DFT results

We ran PBE0@PBE on Ta3NbO10 (Amm2) and found that its calculated band gap is 5.28 eV. We ran PBE+D3(BJ) on HfZr3SSe7 (P3m1) (remark: doubtful: the gap is so narrow that the bands may be crossed or inverted) and found that its calculated minimum vertical band gap is 0.846 eV. When a nanosheet of BiSbS$_{3}$ is calculated with DFT-PBE, the electron effective mass m* is 0.15 mₑ. We ran DFT-r2SCAN on Y$_{2}$ScGaN$_{4}$ (R3m, #160) and found that its electron effective mass m* is 0.33 mₑ. When MgHg2Zn2S5 (Imm2) is calculated with DFT-r2SCAN, the electron effective mass m* is 0.17 mₑ. When TaNbAsP (Imm2, #44) (+1.5% (001) biaxial strain) is calculated with DFT-PBE (remark: doubtful: the average over energy may be far from the value at the Fermi level itself, and can even change the other way), the electronic DOS in a window of about ±0.2 eV centered on the Fermi energy is 0.174 states/eV per atom. We ran PET-OMat-S (machine-learned potential) on Ta2VC3 (C2/c) and found that its transverse wave speed c$_{T}$ in a polycrystalline solid is 3.871 km/s and its Debye temperature from elastic constants is 581.8 K. We ran WC on InSe (I4/mcm, #140) and found that its atomic volume is 26.7 Å3/atom.